DFT results

crystal & method & remark & result & expt. \\
\hline
CsICl$_2$ (01-12)/BaGeO$_3$ (001) heterojunction & r2SCAN+rVV10 with HSE06 band edges & - & valence offset (film less substrate) 0.71 eV; conduction offset (film less substrate) -1.59 eV & - \\
I-42d AgGaS2(110) on I-42d MgGeP2(110) & r2SCAN+rVV10 with HSE06 band edges & not checked against measurements & valence offset (film less substrate) -0.40 eV; conduction offset (film less substrate) -0.21 eV & - \\
hexagonal CdS (10-10)/SiC (100) [F-43m] heterojunction & r2SCAN+rVV10 with HSE06 band edges & - & valence offset (film less substrate) -0.04 eV; conduction offset (film less substrate) -0.08 eV & - \\
GdTaO$_4$ (11-1)/SiC$_2$N$_4$ (100) heterojunction & r2SCAN+rVV10 with HSE06 band edges & 4f levels left out & valence offset (film less substrate) -1.33 eV; conduction offset (film less substrate) -1.29 eV & - \\
CoAsS (010)/PtP$_2$ (100) heterojunction & r2SCAN+rVV10 with HSE06 band edges & - & valence offset (film less substrate) -0.27 eV; conduction offset (film less substrate) -0.24 eV & - \\
hexagonal MoS$_2$ (0001)/MgF$_2$ (101) heterojunction & r2SCAN+rVV10 with HSE06 band edges & - & valence offset (film less substrate) 4.94 eV; conduction offset (film less substrate) -3.24 eV & - \\
BP (110)/SrTa$_2$O$_6$ (100) heterojunction & r2SCAN+rVV10 with HSE06 band edges & - & valence offset (film less substrate) 3.77 eV; conduction offset (film less substrate) 0.92 eV & - \\
cubic GaN (110)/LaTaO$_4$ (100) heterojunction & r2SCAN+rVV10 with HSE06 band edges & - & valence offset (film less substrate) 1.57 eV; conduction offset (film less substrate) -0.43 eV & - \\
monoclinic Al$_2$O$_3$ (100)/cubic CdSe (110) heterojunction & r2SCAN+rVV10 with HSE06 band edges & - & valence offset (film less substrate) -1.80 eV; conduction offset (film less substrate) 3.44 eV & - \\
CuGaSe$_2$ (110)/Ge (110) heterojunction & r2SCAN+rVV10 with HSE06 band edges & - & valence offset (film less substrate) -0.87 eV & the interface of Ge with CuGaSe2: valence band offset 0.62 eV (Ge's edge is the higher, amorphous Ge on fractured CuGaSe2, photoemission) \\
I-42d ZnSnP2(100) on F-43m ZnS(100), fit 2 & r2SCAN+rVV10 with HSE06 band edges & not checked against measurements & valence offset (film less substrate) 1.58 eV; conduction offset (film less substrate) -0.10 eV & - \\
ε-GaSe (0001)/AlNbO$_4$ (20-1) heterojunction & r2SCAN+rVV10 with HSE06 band edges & - & valence offset (film less substrate) 1.51 eV; conduction offset (film less substrate) -1.82 eV & - \\
MgF$_2$ (101)/Ca$_3$V$_2$O$_8$ (100) heterojunction & r2SCAN+rVV10 with HSE06 band edges & - & valence offset (film less substrate) -3.11 eV; conduction offset (film less substrate) 1.52 eV & - \\
AlSb (110)/AgGaTe$_2$ (110) heterojunction & r2SCAN+rVV10 & not checked against measurements & valence offset (film less substrate) 0.09 eV; conduction offset (film less substrate) 0.73 eV & - \\
Dy$_2$O$_3$ (110)/Y$_2$O$_3$ (110) heterojunction & r2SCAN+rVV10 with HSE06 band edges & 4f levels left out & valence offset (film less substrate) 0.13 eV; conduction offset (film less substrate) -0.06 eV & - \\
CrN (100)/AlGaAs$_2$ (100) [zincblende (110)] heterojunction & r2SCAN+rVV10 with HSE06 band edges & - & valence offset (film less substrate) -0.71 eV; conduction offset (film less substrate) -0.84 eV & - \\